GGA-PBE predicts that Zr substituting for Y (site 1 of 3) in LaY3O6 [P3m1] (1 in 12) (remark: doubtful: the moment doesn't fit the electron count, so bands are partly filled on this k-mesh) has a M_tot per cell of 0.823 μB and a maximum local spin moment of 0.196 μB.

vdW-DF-cx gives P substituting for Te (next to 3 Ga) in InGaTe2 [P-6m2] (1 in 16) (remark: doubtful: the moment doesn't fit the electron count, so bands are partly filled on this k-mesh) a M_tot per cell of 0.522 μB and a maximum local spin moment of 0.058 μB.

RPBE gives a Sb dopant on a Si site in La2SiO5 (lanthanum oxyorthosilicate) [P2_1/c] (1/4 substitution) a M_tot per cell of 1 μB and a maximum local spin moment of 0.329 μB.

r²SCAN predicts that a neutral Al vacancy in Ga3AlO6 [Cm] (40-atom cell) has a M_tot per cell of 3 μB and a maximum local spin moment of 0.607 μB.

GGA-PBEsol predicts that Na substituting for Mg in MgFe2SnO6 [R3] (1 in 4) has a M_tot per cell of 3.001 μB and a maximum local spin moment of 3.661 μB.

r²SCAN gives Si substituting for P (site 5 of 6) in In2GaP3 [P3m1] (4.17% Si) (remark: doubtful) a M_tot per cell of 0.333 μB and a maximum local spin moment of 0.037 μB.

LDA gives an As dopant on a Se site in Mo2S2SeTe [P3m1] (1/4 substitution) (remark: doubtful) a M_tot per cell of 0.001 μB and a maximum local spin moment of 0.000 μB.

GGA-PBEsol gives a Mn dopant on a Zn site in F6PtZn [R-3] (1/4 substitution) (remark: doubtful) a M_tot per cell of 5 μB and a maximum local spin moment of 3.798 μB.

LDA gives Zn substituting for Al in CaLaAlO4 [I4mm] (1 in 5) a M_tot per cell of 1 μB and a maximum local spin moment of 0.125 μB.

rVV10 predicts that a neutral Si-site vacancy (site 2 of 5) in ordered Ge0.5Si2.5N4 [Pm] (supercell of 28 atoms) has a M_tot per cell of 3.999 μB and a maximum local spin moment of 0.653 μB.

PBE+U gives a vanadium dopant on a Ti site in LuO7ScTi2 [C2] (16.7% V doping) a M_tot per cell of 1 μB and a maximum local spin moment of 0.906 μB.

vdW-DF2 gives a Co dopant on a Na site in rock-salt sodium fluoride (1/16 substitution) a M_tot per cell of 2.031 μB and a maximum local spin moment of 1.936 μB.

GGA-PBE gives a neutral Mg-site vacancy (site 2 of 2) in ordered Mg0.5Zn0.5O [R3m] (supercell of 32 atoms) a M_tot per cell of 1.909 μB and a maximum local spin moment of 0.364 μB.

LAK gives a Ba dopant on a K site (9-fold site) in HgK4P2 [R-3m] (25% Ba doping, +0.8% biaxial strain in the (0001) plane) (remark: doubtful: the moment doesn't fit the electron count, so bands are partly filled on this k-mesh) a M_tot per cell of 0.761 μB and a maximum local spin moment of 0.055 μB.

GGA-PBEsol gives Hg substituting for Ga in GaF3 [R-3c] (1 in 8) a M_tot per cell of 0.999 μB and a maximum local spin moment of 0.304 μB.

optB88-vdW predicts that a neutral Cr-on-vanadium antisite in CrMgO4V [Imma] (supercell of 28 atoms) has a M_tot per cell of 3 μB and a maximum local spin moment of 2.651 μB.

AM05 predicts that a Bi dopant on a Si site in HgSe4SiZn [I-4] (1/5 substitution) has a M_tot per cell of 1 μB and a maximum local spin moment of 0.123 μB.

GGA-PBE predicts that a neutral Zn-site vacancy (site 3 of 3) in MgO6Zn5 [R3] (supercell of 24 atoms) (remark: doubtful: the moment doesn't fit the electron count, so bands are partly filled on this k-mesh) has a M_tot per cell of 1.82 μB and a maximum local spin moment of 0.301 μB.

GGA-PBEsol predicts that a neutral As-site vacancy (next to 1 Ga and 3 In) in ordered In0.75Ga0.25As [Amm2] (supercell of 32 atoms) (remark: doubtful) has a M_tot per cell of 0.251 μB and a maximum local spin moment of 0.018 μB.

r²SCAN gives neutral interstitial Li in Na2CrO4 (disodium chromate) [Cmcm] (supercell of 28 atoms) a M_tot per cell of 1 μB and a maximum local spin moment of 0.623 μB.

BLYP gives a neutral Ge-site vacancy in ordered Ge0.25Si0.75O2 [P2/m] (supercell of 72 atoms) (remark: doubtful: the moment doesn't fit the electron count, so bands are partly filled on this k-mesh) a M_tot per cell of 2.707 μB and a maximum local spin moment of 0.281 μB.

r²SCAN predicts that a neutral Al vacancy (4-fold site) in θ-Al2O3 [C2/m] (30-atom cell) has a M_tot per cell of 3 μB and a maximum local spin moment of 0.714 μB.

LDA gives a neutral W-site vacancy in h-tungstic oxide [P6/mmm] (supercell of 24 atoms) (remark: doubtful: the moment doesn't fit the electron count, so bands are partly filled on this k-mesh) a M_tot per cell of 2.499 μB and a maximum local spin moment of 0.341 μB.

GGA-PBEsol predicts that a Bi dopant on a Ti site in C2SiTi [P6_3mc] (25% Bi doping) has a M_tot per cell of 0.999 μB and a maximum local spin moment of 0.215 μB.